{"formula": "Co5Ni6Cu", "sg": "Cmmm, No. 65", "case": "iron on the cobalt site (site 2 of 3), 1 out of 15", "xc": "HSEsol", "highest spin magnetic moment among all atomic sites [μB]": 3.348}
{"formula": "BaIr2PdGa4 (11-20) surface", "sg": "R-3m, No. 166", "case": "10.6 Å thick film", "xc": "SevenNet-l3i5 (machine-learned potential)", "surface formation energy [J/m2]": 0.76}
{"formula": "Ru2AuAl3 (110) surface", "sg": "P4/mmm, No. 123", "case": "8.7 Å thick film", "xc": "DFT-r2SCAN", "calculated bandgap [eV]": 0.00}
{"formula": "stannite-type CZGeS", "case": "selenium on the zinc site, 1 out of 4", "xc": "DFT-r2SCAN", "cell length a [Å]": 5.369, "cell parameter along the c axis [Å]": 10.54, "average bond length at the dopant site (4 nearest neighbors) [Å]": 2.656, "volumetric strain based on volume per atom [%]": 2.497}